Calculated properties

PBEsol+SOC predicts that Au2CoSn (F-43m) has a magnetic moment per atom of 0.33 μB per atom.
MGGAC gives Er1 Ir1 Si3 (I4mm) (+1.6% uniaxial strain along [001], other dimensions held) a magnetic moment per atom of 0.53 μB per atom.